Calculated properties

compound & space group & case & method & remark & harmonic average of the effective mass of holes over crystal directions [m0] \\
\hline
BaLaO₆SrTa & Cm & uniaxial [001] strain of -3% & DFT (r2SCAN) & doubtful & 3.676 \\
C₂Ca & I4/mmm & (110) biaxial strain, ε_∥ = -3.6%, ε_⊥ = 0 & WC & - & 1.784 \\